compound, space group, functional, maximum spin moment within an atomic sphere [μB]
triclinic CrO(SeO4), "P-1, #2", r²SCAN, 2.01
monoclinic TlMnInCl4, "P2_1/m, #11", r2SCAN+U+rVV10, 4.28